{"compound": "CuAl", "space_group": "C2/m", "system": "site-exchange disorder, degree of long-range order η = 0.90, 1 for perfect order, 0 for a random alloy, no lattice vibrations, isotropic average", "method": "PBEsol + Kubo-Greenwood", "remark": "not checked against measurements; over 15% unsure, as the sampled cells differ", "residual resistivity ρ0 [micro-ohm cm]": 10.9}
{"compound": "nickel disilicide", "space_group": "Fm-3m", "system": "Ni randomly substituted for Si, mean over directions with stationary atoms, defect-to-lattice-site ratio 2.9:100, or 4% of the silicon positions", "method": "PBEsol + Kubo-Greenwood", "remark": "not checked against measurements", "residual resistivity ρ0 [micro-ohm cm]": 33.1, "residual resistivity per unit defect concentration [μΩ cm per % of sites]": 11}
{"compound": "hafnium mononitride", "space_group": "Fm-3m", "system": "C randomly substituted for N, mean over directions with stationary atoms, defect-to-lattice-site ratio 12.0:100, or 24% of the nitrogen positions", "method": "LDA + Kubo-Greenwood on PBEsol geometries", "remark": "not checked against measurements", "residual resistivity ρ0 [micro-ohm cm]": 7.0, "residual resistivity per unit defect concentration [μΩ cm per % of sites]": 0.58}
{"compound": "non-crystalline MoSi2", "system": "liquid-quenched, without atomic vibrations", "method": "LDA + Kubo-Greenwood on PBEsol geometries", "remark": "the same calculation in r2SCAN missed its lab check on glasses; the true value may be far higher, owing to localization; such Si-rich glasses come out far too low; a learned potential made the glass", "residual resistivity [micro-ohm cm]": 384}
{"compound": "non-crystalline Mo3Al", "system": "liquid-quenched, without atomic vibrations", "method": "r²SCAN + Kubo-Greenwood on PBEsol geometries", "remark": "this method missed its lab check on glasses; a learned potential made the glass", "residual resistivity [micro-ohm cm]": 138}
{"compound": "amorphous CoAl", "system": "melt-quenched, begun with parallel moments, atoms at rest, two spin channels in parallel", "method": "LDA + Kubo-Greenwood on PBEsol geometries", "remark": "the same calculation in PBEsol missed its lab check on glasses; spin mixing could raise it; a learned potential made the glass", "residual resistivity [micro-ohm cm]": 167}
{"compound": "titanium aluminide", "space_group": "P4/mmm", "system": "Ti randomly substituted for Al, mean over directions with stationary atoms, defect-to-lattice-site ratio 5.9:100, or 12% of the aluminum positions", "method": "r²SCAN + Kubo-Greenwood on PBEsol geometries", "remark": "not checked against measurements", "residual resistivity ρ0 [micro-ohm cm]": 90.3, "residual resistivity per unit defect concentration [μΩ cm per % of sites]": 15}
{"compound": "tungsten carbide", "space_group": "P-6m2", "system": "H randomly substituted for C, mean over directions with stationary atoms, defect-to-lattice-site ratio 5.9:100, or 12% of the carbon positions", "method": "LDA + Kubo-Greenwood on PBEsol geometries", "remark": "not checked against measurements; the extrapolation to zero broadening is over 20% unsure", "residual resistivity ρ0 [micro-ohm cm]": 111, "residual resistivity per unit defect concentration [μΩ cm per % of sites]": 19}
{"compound": "ruthenium metal", "space_group": "P63/mmc", "system": "P randomly substituted for Ru, N_defects/N_sites = 6.2/100, static ions, directional average", "method": "PBEsol + Kubo-Greenwood", "remark": "not checked against measurements", "residual resistivity ρ0 [micro-ohm cm]": 52.3, "residual resistivity per unit defect concentration [μΩ cm per % of sites]": 8.4}
{"compound": "metallic rhodium", "space_group": "Fm-3m", "system": "Si randomly substituted for Rh, N_defects/N_sites = 12.0/100, static ions, directional average", "method": "LDA + Kubo-Greenwood on PBEsol geometries", "remark": "not checked against measurements", "residual resistivity ρ0 [micro-ohm cm]": 44.3, "residual resistivity per unit defect concentration [μΩ cm per % of sites]": 3.7}
{"compound": "amorphous Mo5Si3", "system": "melt-quenched, atoms at rest", "method": "PBEsol + Kubo-Greenwood", "remark": "the same calculation in r2SCAN missed its lab check on glasses; a learned potential made the glass", "residual resistivity [micro-ohm cm]": 162}
{"compound": "titanium disilicide", "space_group": "Cmcm", "system": "Si randomly substituted for Ti, mean over directions with stationary atoms, defect-to-lattice-site ratio 12.1:100, or 36% of the titanium positions", "method": "PBEsol + Kubo-Greenwood", "remark": "not checked against measurements; the lattice partly rebuilt itself on relaxing; not fully relaxed", "residual resistivity ρ0 [micro-ohm cm]": 143, "residual resistivity per unit defect concentration [μΩ cm per % of sites]": 12}
{"compound": "Al5W", "space_group": "P6322", "system": "random vacancies on the Al sublattice, mean over directions with stationary atoms, defect-to-lattice-site ratio 6.2:100, or 8% of the aluminum positions", "method": "PBEsol + Kubo-Greenwood", "remark": "not checked against measurements; many defects may have changed form on relaxing", "residual resistivity ρ0 [micro-ohm cm]": 140, "residual resistivity per unit defect concentration [μΩ cm per % of sites]": 22}
{"compound": "TaN", "space_group": "Fm-3m", "system": "randomly placed O atoms on N sites, 2.9 per 100 lattice sites, or 6% of the N sites, atoms at rest, averaged over directions", "method": "PBEsol + Kubo-Greenwood", "remark": "not checked against measurements; unreliable and perhaps mostly an artifact, as the method gives even the perfect crystal a sizable resistivity; the perfect host distorts too; part may come from the host's own distortion", "residual resistivity ρ0 [micro-ohm cm]": 35.8, "residual resistivity per unit defect concentration [μΩ cm per % of sites]": 12}
{"compound": "non-crystalline AuAl2", "system": "liquid-quenched, without atomic vibrations", "method": "r²SCAN + Kubo-Greenwood on PBEsol geometries", "remark": "this method missed its lab check on glasses; a learned potential made the glass", "residual resistivity [micro-ohm cm]": 82.2}
{"compound": "cobalt", "space_group": "P63/mmc", "system": "Si randomly substituted for Co, concentration of 12.0 per 100 lattice sites, magnetic moments initialized parallel, no lattice vibrations, isotropic average, spin-up and spin-down channels conducting in parallel", "method": "PBEsol + Kubo-Greenwood", "remark": "not checked against measurements; spin mixing could raise it", "residual resistivity ρ0 [micro-ohm cm]": 44.8, "residual resistivity per unit defect concentration [μΩ cm per % of sites]": 3.7}